Calculations on Rb$_2$Au$_3$ in Immm, no. 71 (structure optimized with r2SCAN, axes chosen so that c > b > a) with r2SCAN + SOC yield a (ρ₀λ)_a, constant mean free path of 24.1 ×10⁻¹⁶ Ω m², a b-axis ρ₀λ figure of merit in the constant-mean-free-path approximation of 23.1 ×10⁻¹⁶ Ω m², a c-axis ρ₀λ figure of merit in the constant-mean-free-path approximation of 81.3 ×10⁻¹⁶ Ω m² and a resistivity scaling figure of merit ρλ (constant-λ approximation, from orientation-averaged σ) of 30.9 ×10⁻¹⁶ Ω m².

Calculations on an O vacancy in amorphous In-Ga oxide (In:Ga = 3:1) with HISS (remark: a learned potential made the glass; not checked against measurements; leaves out sites that trap nothing; some of its traps are shallow in r2SCAN, and may ionise in a larger cell) yield a σ of ε(+2/0) over sites of 0.36 eV, a std. dev. of ε(+2/0) across sites, each charge state taken after any hop to lower energy of 0.39 eV and a site-to-site standard deviation of the ε(+2/0) charge-transition level, both charge states at the same site of 0.31 eV.

With scalar-relativistic r2SCAN, we obtain for the Al + Xe system (two neutral atoms in free space) (lowest potential curve found, separated-atom asymptote set to zero) (remark: not checked against measurements) an energy relative to the separated atoms at R = 0.6 Å of 789.6 eV, an energy relative to the separated atoms at R = 0.7 Å of 486.5 eV, an energy relative to the separated atoms at R = 0.8 Å of 303.8 eV, an energy relative to the separated atoms at R = 0.9 Å of 197.3 eV, an energy relative to the separated atoms at R = 1 Å of 133.9 eV and an energy relative to the separated atoms at R = 1.1 Å of 94.30 eV.

With ωB97M-V//r2SCAN+rVV10, we obtain for the reaction Zn* + 2 Cl* + 2 HNMe2(g) → Zn vacancy + Zn(NMe2)2(g) + 2 HCl(g) at a top Zn atom (originally bonded to 4 Cl) on δ-ZnCl$_2$ (100) slab (1.82 nm² surface cell) (remark: r2SCAN+rVV10 missed its lab check on which materials etch) an overall reaction energy per removed atom of 5.14 eV.

With ωB97M-V without VV10//ωB97X-D3(BJ), we obtain for gaseous IrOF (name: fluorooxoiridium) (remark: not checked against measurements) an α$_{iso}$ (static, electronic) of 5.86 Å^3.

Calculations on a vacancy of Si in β-Si3N4 in P63/m (charge -3, spin 1/2, about Cs symmetry, nucleus: N with 2 Si at 1.66 Å, 2.64 Å from the atom with the most spin) with HSE06 yield an isotropic ¹⁴N hfcc of 41.2 MHz, an axial part b of the ¹⁴N hyperfine interaction (A∥ = a$_{iso}$ + 2b) of 6.71 MHz, an e²Qq/h (¹⁴N) of -1.79 MHz, a quadrupole asymmetry parameter of 0.08, an atomic spin population (Voronoi partitioning) of 0.137 electrons and a site-projected net spin of s character (PAW sphere) of 0.015 electrons.

Calculations on Ni$_3$Si in Pm$\bar{3}$m, no. 221 with PBEsol (remark: not checked against measurements; uses lower magnetic states in which it wasn't relaxed) yield a Schottky defect formation energy per formula unit, non-interacting defects of 7.04 eV, an exchange antisite (A$_B$ + B$_A$) formation energy, defects far apart of 2.37 eV, an E$_f$(V_Ni + Ni_i) at infinite separation of 5.16 eV and an E$_f$(V_Si + Si_i) at infinite separation of 6.73 eV.

Calculations on an O atom (bonded to 2 In and 2 Zn; 2.77 Å from the defect) at interstitial H (charge +1; as a hydroxyl; nearest metals Zn at 2.5 Å, Zn at 2.6 Å, In at 2.7 Å, In at 2.8 Å and Ga at 2.9 Å) in non-crystalline In–Ga–Zn oxide with [In]:[Ga]:[Zn] = 1:1:2 with r2SCAN (remark: not checked against measurements; a learned potential made the glass; includes a lasting rearrangement of the glass; without the cell's charged background, about 0.2 eV higher per unit of positive charge; with the core hole its sign may differ) yield an O 1s BE shift (initial state only) vs. mean O BE of the defect-free film of 0.05 eV and a change in the atom's initial-state O 1s binding energy on introducing the defect of 0.01 eV.

Calculations on a substitutional silicon impurity in Ge-I (neutral charge state, defect density 1×10²⁰ cm⁻³) with HSE06 (partly with r2SCAN force constants) + T-matrix and Boltzmann transport (remark: the same calculation in r2SCAN missed its lab check) yield an avg. phonon-defect relaxation rate 1/τ$_{def}$ (f = 0.5 THz) of 0.0041 ns⁻¹, an avg. phonon-defect relaxation rate 1/τ$_{def}$ (f = 1 THz) of 0.069 ns⁻¹, an avg. phonon-defect relaxation rate 1/τ$_{def}$ (f = 1.5 THz) of 0.43 ns⁻¹, an avg. phonon-defect relaxation rate 1/τ$_{def}$ (f = 2 THz) of 3.2 ns⁻¹, an avg. phonon-defect relaxation rate 1/τ$_{def}$ (f = 3 THz) of 25 ns⁻¹ and an avg. phonon-defect relaxation rate 1/τ$_{def}$ (f = 4 THz) of 45 ns⁻¹.

With LAK on r2SCAN geometries, we obtain for a Ga atom (neighbours O at 1.83, 1.84 and 1.96 Å; nearest metal Zn at 3.02 Å; 1.87 Å from the defect) with the most spin in its sphere at an O vacancy (charge +1; the missing O was bonded to 2 Ga and 1 Zn; nearest metals Ga at 1.9 Å, Zn at 1.9 Å, Ga at 2.5 Å, Zn at 3.0 Å and Ga at 3.4 Å) in amorphous oxide of Ga and Zn in the atomic ratio 1:1 (remark: a learned potential made the glass; this form is never the stable one in HSE06) a spin-up minus spin-down s-electron count in the atomic PAW sphere of 0.091 electrons, an on-site p spin magnetisation within the PAW radius of 0.096 electrons and a n$_d$↑ − n$_d$↓ in the atom's PAW sphere of 0.008 electrons.

With CCSD(T)//ωB97X-D3(BJ), we obtain for the gas-phase dissociative ionization e⁻ + SnFI2 → SnFI + I⁺ + 2 e⁻ (remark: not checked against measurements) a thermodynamic threshold (T = 0 K) of 11.01 eV.

Calculations on the reaction HF(g) → HF(surface, split or whole) on HF-exposed a-HfO$_2$ (initially 6.7 OH/nm²), HF uptake 6.7 nm⁻² (1.20 nm² surface cell) with RPBE//r2SCAN+rVV10 (remark: not checked against measurements; a rebuilt layer, which a real surface needn't reach; one patch of a glass that a learned potential made) yield a cumulative average reaction energy up to this coverage, starting from zero of -0.87 eV and a coverage-averaged reaction energy, 5.0 nm⁻² → this coverage of -0.84 eV.

Calculations on W in Im-3m (in biaxial tension in (111), equal strains in the plane, free along its normal) with r2SCAN yield a relative volume change at 0.8% biaxial strain of 1.0 %, a relative volume change at 2% biaxial strain of 2.5 %, a relative volume change at 4% biaxial strain of 5.2 %, a relative volume change at 6% biaxial strain of 8.2 %, a relative volume change at 8% biaxial strain of 11.4 % and a relative volume change at 10% biaxial strain of 14.7 %.

With scalar-relativistic LDA, we obtain for the As + Cs system (two neutral atoms in free space) (lowest-energy electronic solution found, classical scattering integral over the repulsive part of the pair potential, energy as E$_{CM}$) (remark: not checked against measurements) a σ$_m$ at 100 eV of 5.20 Å², a σ$_m$ at 300 eV of 3.19 Å², a σ$_m$ at 1000 eV of 1.75 Å² and a σ$_m$ at 3000 eV of 0.914 Å².

Calculations on an interstitial sulfur atom in α-quartz SiO$_2$ (at the global minimum of its migration energy profile) with r2SCAN (remark: a rival form or path lies close; not checked against measurements) yield an Ω$_{rel}$ at q = 0 of 38.4 Å^3.

With r2SCAN ΔSCF on r2SCAN+rVV10 geometries, we obtain for a C atom (in C4H13AlN; bonded to 2 H, N and C) of reacted AlH3(NEtMe2) (split into C4H13AlN (on Cu) and H (on Cu)) on clean Cu(111) surface (surface concentration Γ = 1.14 nm⁻²) (remark: not checked against measurements; other products may be lower) an initial-state part of the C 1s shift (relative to C bonded to 2 H, N and C in gaseous AlH3(NEtMe2), after adding the adsorbate-free surface's work function) of 1.13 eV.

With LAK on r2SCAN geometries, we obtain for an In atom (bonded to 5 O at 2.04 to 2.24 Å) in amorphous In-Ga-Zn oxide (In:Ga:Zn = 1:2:1) (defect-free, quenched sample 1) (remark: such values missed their lab check, which had only other elements; a learned potential made the glass) an indium-115 quadrupolar coupling C_Q of -369 MHz.

Calculations on the gas-phase reaction Ru(EtCp)(dmpd) + SiH(NH2)3 → RuH(dmpd) + Si(NH2)3(cyclo[C(CH2CH3)CHCHCHCH]) (second reactant: a molecular model of a hydride on nitride; surface modeled: silicon nitride; dmpd: 2,4-dimethylpentadienyl) with transition-state theory with Eckart tunneling on PW6B95-D3(BJ)//ωB97X-D3(BJ) (remark: not checked against measurements; in ωB97M-V at 300 °C it's limited by the products' separation, so only an upper bound; another of the model's groups binds in the highest saddle, which may lie too low) yield a log₁₀ of the rate coefficient in cm³ molecule⁻¹ s⁻¹ at 100 °C in the high-pressure limit of -50.2, a log₁₀ of the rate coefficient in cm³ molecule⁻¹ s⁻¹ at 200 °C in the high-pressure limit of -41.2, a log₁₀ of the rate coefficient in cm³ molecule⁻¹ s⁻¹ at 300 °C in the high-pressure limit of -35.4 and a log₁₀ of the rate coefficient in cm³ molecule⁻¹ s⁻¹ at 400 °C in the high-pressure limit of -31.3.

With dielectric-dependent range-separated hybrid r2SCAN, we obtain for substitutional defect C_Te in an unsupported 2H-WTe$_2$ sheet one monolayer thick a favored charge state with the Fermi energy at the gap centre of 0.00 e, a maximum stable charge state of 0.00 e and a lower limit of the stable charge-state range of -1 e.

With r2SCAN + a Boltzmann size-effect model, we obtain for α-ThSi2-type LaSi$_2$ (J ∥ [010] on (100), single crystal, Fuchs-Sondheimer-type diffuse surfaces with p = 0) (remark: not checked against measurements; its bulk resistivity comes from a calculation that missed its lab check) an electrical resistivity at T = 295 K for a square cross-section interconnect line with 5 nm width of 45.2 μΩ-cm, an electrical resistivity at T = 295 K for a square cross-section interconnect line with 10 nm width of 33.8 μΩ-cm and an electrical resistivity at T = 295 K for a square cross-section interconnect line with 20 nm width of 27.8 μΩ-cm.

Calculations on an In atom (bonded to 6 O; 3.97 Å from the defect) at interstitial H (charge -1; as a hydroxyl; nearest metals In at 2.4 Å, In at 2.5 Å, In at 2.6 Å, In at 2.9 Å and In at 3.1 Å) in non-crystalline In–Ga–Zn oxide with [In]:[Ga]:[Zn] = 10:1:1 with HSE06 on r2SCAN geometries (remark: such values missed their lab check, which had only other elements; a learned potential made the glass; it may ionize in a larger cell; metals trap two of the electrons, and in HSE06 such forms are almost never as stable as charge +1) yield an indium-115 quadrupolar coupling C_Q of -183 MHz.

With rev-vdW-DF2, we obtain for H$_2$S on p(2×2)-O/Pt(111), 0.25 ML O in fcc hollows (associative (non-dissociative) adsorption at 0.94 nm⁻²) a d$_{min}$(S_ads-Pt_surf) of 2.34 Å.

With harmonic transition-state theory on RPBE//rev-vdW-DF2, we obtain for SiI$_4$_ads → SiI$_3$_ads + I_ads on silicon-terminated TiSi$_2$(111) with the C54 structure (remark: the saddle is mainly another motion than the bond's breaking) a log10 of the reverse rate constant in s⁻¹ at 300 °C, per site at unit coverages of 1.6 and a log10 γ at 300 °C, γ = reaction probability per gas-surface collision of -9.7.

Calculations on gaseous SnCl3(OAc) (name: (acetato)trichlorotin) with PBE0-D3(BJ)//ωB97X-D3(BJ) (remark: not checked against measurements) yield a VIE of 10.99 eV, an IP_ad (cation rearranges during geometry optimization) of 10.08 eV, an E(neutral) − E(anion) with both at the neutral equilibrium geometry of 0.92 eV, an AEA of 2.29 eV and an anion vertical detachment energy of 3.65 eV.